According to DFT (PBEsol), tetragonal Bi1 Cu3 S4 (I-42m) has a density of states within about 0.2 eV of the Fermi level of 0.616 states/eV per atom.

According to DFT (PBEsol), MgY3N (Pm-3m) has a density of states within about 0.2 eV of the Fermi level of 1.068 states/eV per atom, a shear modulus (Hill average) of 50.88 GPa, a Young's modulus (Hill average) of 125.2 GPa, an elastic constant C11 of 137.4 GPa, an elastic constant C12 of 47.12 GPa and an elastic constant C44 of 55.12 GPa.

According to DFT-LDA, cubic Al1 O6 Sc1 Sr2 (Fm-3m) has a density of states within about 0.2 eV of the Fermi level of 0.792 states/eV per atom.

At the r2SCAN meta-GGA level, hexagonal Al3 Cu2 Y1 (P6/mmm) ([0001]–[11-20] shear strain: +1.5%) shows a density of states within about 0.2 eV of the Fermi level of 0.235 states/eV per atom, an energy relative to the unstrained cell of 1.012 meV/atom and a shear stress of 1.310 GPa.

At the r2SCAN+SOC level, tetragonal Ag3 Ba1 Y2 (P4/mmm) shows a density of states within about 0.2 eV of the Fermi level of 0.663 states/eV per atom.

According to r2SCAN+SOC, tetragonal Bi2 In1 Tl1 (I-42d) has a density of states within about 0.2 eV of the Fermi level of 0.157 states/eV per atom.

According to rev-vdW-DF2, trigonal S1 Se3 Sn1 Ta1 (P3m1) ([11-20]–[1-100] shear strain: +3%) has a density of states within about 0.2 eV of the Fermi level of 0.381 states/eV per atom, an energy relative to the unstrained cell of 3.073 meV/atom and a shear stress of 1.358 GPa.

According to SG4, Cr3Si-type Mo3Sn has a density of states within about 0.2 eV of the Fermi level of 0.594 states/eV per atom.

At the DFT-LDA level, trigonal Ge2 Si3 Sn1 (P3m1) (-0.8% uniaxial strain parallel to [0001]) shows a density of states within about 0.2 eV of the Fermi level of 0.060 states/eV per atom.

According to HSE06 hybrid DFT, Nb2B3 (Imm2) (on the lattice of W2B3) has a density of states within about 0.2 eV of the Fermi level of 0.353 states/eV per atom.

According to DFT-LDA, hexagonal Mg2 Pt1 Sn1 (P63/mmc) has a density of states within about 0.2 eV of the Fermi level of 0.220 states/eV per atom.

In the lab, Nb1 Ni1 (amorphous) shows a Young's modulus of 132 GPa (298 K). At the DFT (PBEsol) level, monoclinic Nb1 Ni1 (P21/m) shows a density of states within about 0.2 eV of the Fermi level of 1.078 states/eV per atom, a mean Fermi velocity of 3.127 10⁵ m/s, a shear modulus (Hill average) of 71.25 GPa, a Young's modulus (Hill average) of 192.0 GPa, a Drude plasma energy (mean over directions) of 5.270 eV and a resistivity times mean free path, ρλ (mean over directions) of 7.082 10⁻¹⁶ Ω m².

At the r2SCAN meta-GGA level, tetragonal Al4 Co5 Ge1 (P4/mmm) (-0.5% uniaxial strain parallel to [001]) shows a density of states within about 0.2 eV of the Fermi level of 0.344 states/eV per atom, a spin polarisation near the Fermi level of 34.66 %, a largest spin moment on one atom of 0.751 μB, an energy relative to the unstrained cell of 0.228 meV/atom and a uniaxial stress, positive in tension of -1.163 GPa.

According to DFT (PBEsol), tetragonal In3 La1 Y2 (P4/mmm) has a density of states within about 0.2 eV of the Fermi level of 0.531 states/eV per atom, a shear modulus (Hill average) of 26.33 GPa, a Young's modulus (Hill average) of 68.94 GPa, an elastic constant C11 of 72.27 GPa, an elastic constant C12 of 53.55 GPa and an elastic constant C13 of 53.42 GPa.

At the rev-vdW-DF2 level, LaAl3 (Pmmn) shows a density of states within about 0.2 eV of the Fermi level of 0.361 states/eV per atom.

According to HSE06 hybrid DFT, LaPdGa6 (P4/mmm) (remark: doubtful) has a density of states within about 0.2 eV of the Fermi level of 0.249 states/eV per atom.